First-principles data

DFT (PBEsol) run on single-layer GeS with the SnS-type structure, in a form with no polar shift, on its own relaxed lattice (remark: not checked against measurements) finished: relative energy (polar phase set to zero) = 40.21 meV per 4-atom cell
PBEsol + defect scattering theory run on W (space group Im-3m), Co on W's site (remark: spin-orbit coupling would change it) finished: Δρ0/c in the dilute limit = 6.03 μΩ cm per at.%
r²SCAN on HSE06 geometries run on monoclinic ZrO2 (space group P21/c), As on Zr's site, charge 0, spin 1/2, about C1 symmetry, nucleus: Zr with 7 O at 2.04 to 2.27 Å, 3.68 Å from the atom with the most spin (remark: this charge is never the stable one; the isotropic part lacks core polarization; in a test radical the isotropic part was over 25% off the all-electron value) finished: ⁹¹Zr anisotropic hyperfine coupling constant b (A∥ = a + 2b) = -1.71 MHz
r²SCAN+rVV10 run on shorted capacitor of polar (Pca21) Hf0.5Zr0.5O2 (001) on Ti-ended TiN(111) and under W(110), 8 cation planes thick, ordered alloy, rock-salt TiN and bcc W strained to fit the film, abrupt single-domain model, polarization counted from cubic fluorite (remark: not checked against measurements) finished: interface-averaged electron Schottky barrier in the up-polarized state minus that in the down-polarized state = 0.59 eV, energy difference between the two polarisation directions (upward minus downward) = -0.83 J m-2, top-electrode voltage needed to cancel the built-in energy bias between the two polarities, to first order = 0.77 V
HSE06 hybrid DFT run on ordered In0.125Al0.875N (space group Cm), iridium substitutional on aluminum, ordered alloy, 4-fold N-coordinated 4b site, mean host bond length 1.90 Å, pure-element chemical potentials (remark: a hybrid suits this metal reservoir poorly; not checked against measurements) finished: formation energy for EF in the middle of the band gap = 7.13 eV, equilibrium charge state for a mid-gap Fermi level = 0.00 e, E_f(q = +2, EF = E_VBM) = 3.75 eV, E_f(q = +1, EF = E_VBM) = 5.05 eV, E_f(q = 0, EF = E_VBM) = 7.13 eV, E_f(q = -1, EF = E_VBM) = 10.20 eV
rev-vdW-DF2//r²SCAN+rVV10 run on atomic H adsorbed on hydroxylated anatase TiO2(001), with 4.7 terminal OH per nm², coverage of 0.78 × 10¹⁴ cm⁻² (remark: not checked against measurements; a self-trapped state could be lower; the gap nearly closes, so it's sensitive to the cell and method; the real surface's reconstruction is left out) finished: adsorbate binding energy Eb (more negative = stronger binding) = -2.53 eV, adsorption energy per half H2 molecule consumed, free H2 as reference = -0.10 eV
DFT (PBEsol) run on molybdenum disilicide (MoSi2), step edge parallel to [1-11] between (110) terraces, C11b structure, unreconstructed, one layer high, from the vicinal (2 1 -1) surface with terraces 5.9 Å wide, third lowest-energy edge termination in PBEsol at midway chemical potentials, whose least coordinated atom is Mo with 5 neighbours, with 1 fewer Si atom per period than the crystal and its terraces would have, for the Mo atom with 8 neighbours within 3.13 Å finished: atomic shift from the bulk-truncated position perpendicular to the vicinal plane (positive toward the vacuum) = -0.07 angstrom, average change from bulk in the lengths of bonds to neighboring atoms = -0.8 %, mean energy of the filled d states (EF set to zero) = -2.29 eV
ωB97X-D3(BJ) run on transition state of the gas-phase reaction HfCpCl3 + Si(OH)2(OSiH3)2 → Hf(OSi(OH)(OSiH3)2)Cl3 + CpH, singlet path; second reactant: a molecular model of a geminal silanol; surface modeled: silica (remark: another of the model's groups binds in the highest saddle, which may lie too low) finished: imaginary frequency ν‡ (absolute value) = 1317 cm⁻¹, r(Hf–O) for the extra bond linking the two reactants = 2.37 angstrom, Mayer bond order of the additional Hf–O bond between the two reactants = 0.27, Hirshfeld charge of the first reactant fragment = -0.06 e
r²SCAN+rVV10 run on MFM capacitor at V = 0 (film: Pca21 Hf0.5Zr0.5O2 (111), both electrodes: Ru (0001)), 6 cation planes thick, ordered alloy, hcp Ru strained to fit the film, abrupt single-domain model, polarization counted from cubic fluorite, polarized from bottom to top, with one O vacancy just under cation plane 3 from the bottom (by its place in the cubic fluorite), on a site that is fourfold in the bulk, one per 45 Å², neutral cell (remark: not checked against measurements) finished: nearest Zr-to-vacancy distance (relaxed) = 2.24 angstrom, nearest O-to-vacancy distance (relaxed) = 2.41 angstrom, nearest Hf-to-vacancy distance (relaxed) = 2.10 angstrom
r²SCAN-D4//PBE0-D3(BJ) run on gas-phase reaction B(OMe)3 + H2S → B(OMe)2(SH) + MeOH (remark: not checked against measurements) finished: molar enthalpy of reaction, Δ_rH_m, at 298 K = 66.3 kJ mol⁻¹
scalar-relativistic LDA run on an isolated pair of neutral Li and Sc atoms, lowest electronic state found, head-on collision, by centre-of-mass energy (remark: not checked against measurements) finished: minimum approach distance at an energy of 1000 eV = 0.2507 angstrom, minimum approach distance at an energy of 3000 eV = 0.1352 angstrom
DD-r²SCAN run on monoclinic HfO2 (space group P21/c), interstitial H, net spin 0 μB at charge +1 and 1 μB at charge 0, in a metastable form at charge 0 (remark: one charge is never the lowest (negative U); from an extrapolated curve; such values missed their lab check) finished: Franck–Condon shift dFC in charge state 0, from the geometry of charge state +1 = 0.88 eV, mean number of phonons emitted (Huang–Rhys factor) on relaxing in charge state 0 from the charge +1 geometry = 23
r²SCAN with HSE06 band edges run on ordered Ge0.25Si0.75 (space group P-4m2), selenium substitutional on germanium, alloy with ordered site occupancies (remark: this method missed its lab check on levels) finished: ZPL position for electron capture by a center of charge +2 = 0.57 eV, structural relaxation energy after a defect of charge +2 captures an electron = 0.06 eV, spectral width of the emission at T = 300 K (e⁻ capture, initial q = +2) = 0.13 eV
r²SCAN-D4/SMD//B3LYP-D4 with 12 explicit outer waters run on the aqueous equilibrium [Sn(OH)4(H2O)2] + C6H6O2 ⇌ [Sn(C6H4O2)(OH)2(H2O)2] + 2 H2O, ligand, in any protonation state: catecholate (remark: not checked against measurements, and ωB97M-V/SMD's mean absolute error on binding constants is 1.8 log units) finished: log K at 25 °C = 5.7
transition-state theory on r²SCAN+rVV10 run on glassy MgAl2O4, reaction Mg-O + H2O → Mg-OH + H-O of one molecule with one Mg-O bond, at one 2.14 Å bond picked for a low product, with the attacked Mg bonded to 5 O, and the leaving O to 2 Al and 2 Mg at angles of 106°, 116° and 130° to the bond (remark: not checked against measurements; a learned potential made the glass; other bonds change too; may be several orders of magnitude too high; the search is unsure in glasses with a metal; includes a lasting rearrangement of the glass; no tunnelling or back reaction) finished: common logarithm of the rate per bond in s⁻¹ at sorption equilibrium with 1 bar of gas at 25 °C = 2.6
ωB97M-V/SMD//B3LYP-D4 with no outer waters and a literature proton hydration energy run on aqueous half-reaction [SeO2(OH)2] + 2 e⁻ ⇌ [SeO3]²⁻ + H2O (remark: this method missed its lab check; the method's mean absolute error on like measurements is 0.49 V) finished: E°_red (vs. SHE) = 0.70 V
rev-vdW-DF2 run on surface reaction Rh(CH2CHCH2)2(ads) + H(ads) → Rh(CH2CHCH2)(ads) + CH3CHCH2(ads) on Al/Rh-terminated RhAl(110) (remark: this method puts whole depositions too far uphill) finished: energy of reaction with all species adsorbed separately = 0.21 eV
DFT (PBEsol) run on polar orthorhombic (Pca21) Hf0.5Zr0.5O2 with Gd on 6.25% of the cation sites and compensating vacancies on 1.56% of the O sites, single-domain (111) epitaxial film at +3% in-plane biaxial strain, single Hf15Zr15Gd2O63 SQS, 1 ∥ long axis, 3 ∥ polarization defined relative to the fluorite phase (remark: not checked against measurements) finished: elastic stiffness C11 = 219 GPa, elastic stiffness C22 = 323 GPa, elastic stiffness C33 = 333 GPa, elastic stiffness C23 = 88 GPa, elastic stiffness C13 = 51 GPa, elastic stiffness C12 = 62 GPa
harmonic transition-state theory on optB88-vdW//rev-vdW-DF2 run on the reaction SiClN(C(CH3)(NCH3))(CH3)* → SiN(C(CH3)(NCH3))(CH3)* + Cl* on Si-terminated CoSi2(111) (remark: the same calculation in rev-vdW-DF2 missed its lab check on barriers) finished: log10 of the rate constant of the forward reaction in s⁻¹ at 200 °C = -1.1, log10 of the rate constant of the forward reaction in s⁻¹ at 300 °C = 1.4, log10 of the rate constant of the forward reaction in s⁻¹ at 400 °C = 3.1, lg(k_rev/s⁻¹) at 300 °C, site-normalised, unit coverages = 2.8
rev-vdW-DF2 run on reaction C2H2* → 2 CH* on Mo/N-terminated β-Mo2N(001) (remark: not checked against measurements) finished: energy of reaction with all species adsorbed separately = -1.09 eV
r2SCAN meta-GGA run on near-interface As dangling bond backed by Al, Ga and In (one each) in an Al2O3 on As-terminated In0.5Ga0.5As(001) stack, 1.1 Å into the In0.5Ga0.5As from interface 1, the upper As-terminated (001) face of In0.5Ga0.5As against Al2O3, total charge 0, reaction: As-H → bare As + H in a nearby bond (remark: one path at one site in one model; the bonds that change differ from those named; only H's modes are counted; not checked against measurements) finished: zero-point energy contribution to the forward reaction barrier for hydrogen (¹H) = -0.106 eV, ΔE_ZPE‡ (forward, D) = -0.075 eV, zero-point vibrational energy correction to the reverse activation barrier, ordinary hydrogen (¹H) = -0.095 eV, change in reverse barrier height due to zero-point energy, D case = -0.067 eV, zero-point energy correction to the reaction energy, with hydrogen = -0.011 eV, difference in zero-point energy between products and reactants, with deuterium = -0.008 eV
rev-vdW-DF2 run on the reaction CH3C(CH)OH* → CH3C(C)OH* + H* on Ir(211) (remark: not checked against measurements) finished: energy of reaction with all species adsorbed separately = -0.28 eV
HSE06 hybrid DFT run on silicon-I, substitutional rhodium atom, minimum-energy configuration at every charge state (remark: the spin is unsure) finished: change in defect formation energy at -1.5% volumetric strain under hydrostatic deformation, charge state -1, Fermi level at the VBM = -56 meV, change in defect formation energy at +1.5% volumetric strain under hydrostatic deformation, charge state -1, Fermi level at the VBM = 51 meV, ΔEf at -2% biaxial strain in the (001) plane, lowest-energy defect orientation, q = -1, EF = E_VBM = -415 meV, ΔEf at +2% biaxial strain in the (001) plane, lowest-energy defect orientation, q = -1, EF = E_VBM = -252 meV, change in defect formation energy at -1% strain under uniaxial stress along [110] for charge state -1, most favorable orientation, Fermi level at the VBM = -152 meV, change in defect formation energy at +1% strain under uniaxial stress along [110] for charge state -1, most favorable orientation, Fermi level at the VBM = -149 meV
transition-state theory with Eckart tunneling on PBE0-D3(BJ)//ωB97X-D3(BJ) run on gas-phase proton-transfer reaction TiBr4 + H2O2 → Ti(OOH)Br3 + HBr (remark: the same calculation in ωB97M-V missed its lab check on rates) finished: base-10 logarithm of the limiting high-pressure rate constant k∞ in cm³ molecule⁻¹ s⁻¹ at 100 °C = -16.6, base-10 logarithm of the limiting high-pressure rate constant k∞ in cm³ molecule⁻¹ s⁻¹ at 200 °C = -16.1, base-10 logarithm of the limiting high-pressure rate constant k∞ in cm³ molecule⁻¹ s⁻¹ at 300 °C = -15.7, base-10 logarithm of the limiting high-pressure rate constant k∞ in cm³ molecule⁻¹ s⁻¹ at 400 °C = -15.4
HSE06 on r²SCAN geometries (VASP) run on aluminum phosphide (AlP) (space group F-43m), Cu interstitial at the (111) ISF, +1 charge state, referenced to its preferred bulk site on the energetically favored side of the polar fault (remark: not checked against measurements; uncertain by about 0.005 eV from the potential step across the fault) finished: relative energy of the site coordinated by 3 P, 2.7 Å from the fault centre towards the cation-terminated face = 0.262 eV, relative energy of the site coordinated by 4 P, 5.2 Å from the fault centre towards the cation-terminated face = -0.003 eV
scalar-relativistic r²SCAN run on single gas-phase pair of neutral Ru and In atoms, lowest-energy spin-unrestricted solution found finished: net number of unpaired electrons at 2.4 Å = 3
rev-vdW-DF2//r²SCAN+rVV10 run on SiH2Me2 adsorbed on hydroxylated α-Al2O3(0001), with 15.3 bridging OH per nm², molecular adsorption, coverage 0.73 nm⁻² (remark: not checked against measurements) finished: adsorbate binding energy Eb (more negative = stronger binding) = -0.37 eV
PBE0-D3(BJ) run on gas-phase reaction AlEt3(NMe3) → AlEt3 + NMe3 (remark: this method missed its lab check) finished: bond dissociation enthalpy (BDE) at 298 K = 110.8 kJ mol⁻¹, reaction entropy at 298 K and 1 bar = 185 J/(mol K)
r2SCAN meta-GGA run on a-InGaZnO4 (low density, 5.24 g/cc), O atom (neighbours Ga at 1.87 Å (which has 4 O), In at 2.03 Å (5 O), In at 2.19 Å (5 O); 2.39 Å from the defect) at an O vacancy (charge +2; the missing O was bonded to 1 In and 2 Zn; nearest metals Zn at 2.2 Å, In at 2.4 Å, Zn at 3.0 Å, Ga at 3.1 Å and Ga at 3.2 Å) (remark: such values missed their lab check; a learned potential made the glass; the sign means little, as η is near 1) finished: ¹⁷O QCC (C_Q) = -4.30 MHz, EFG asymmetry parameter η = 0.98
rev-vdW-DF2 run on 1L-WS2 on polar 1L-Al2Se3 (α-In2Se3 type), 2×2 WS2 on the octahedral side of a √3×√3 polar layer strained to match, 30° twist, P away from WS2 (remark: not checked against measurements) finished: VBM relative to the vacuum level above = -5.942 eV, vacuum-aligned CBM (top-side vacuum reference) = -4.979 eV
LC-ωPBE-D3(BJ)/SMD//B3LYP-D4 run on aqueous Si(OH)2F-OSi(OH)3 + H2SO4 reaction (Si–O cleavage, SiO2 cluster model), microsolvated by 3 additional H2O, c(preassociated etchant) = 1 mol/L, associative path (remark: this method missed its lab check) finished: relative Gibbs energy of the pre-reactive complex (25 °C, separated reactants as zero) = 8.6 kJ mol⁻¹, ΔG of the first intermediate (adduct) vs. separated reactants at 25 °C = 46.9 kJ mol⁻¹, G_rel of the 2nd TS (H transfer, 25 °C, reference: reactants at infinite separation) = 70.9 kJ mol⁻¹, ΔG(IM2) relative to isolated reactants (adduct, T = 25 °C) = 70.5 kJ mol⁻¹, ΔG‡ for Si-O bond cleavage via TS3 measured from the separated reactants at 25 °C = 73.3 kJ mol⁻¹, relative free energy of the product complex (PC) at 25 °C, with the sum of the isolated reactants set to zero = 44.1 kJ mol⁻¹
r²SCAN+rVV10//rev-vdW-DF2 run on CH3CC on Ru/Si-terminated RuSi(110) (CsCl prototype) (remark: the same calculation in rev-vdW-DF2 missed its lab check) finished: energy of formation from CH4(g) and H2(g) = 3.91 eV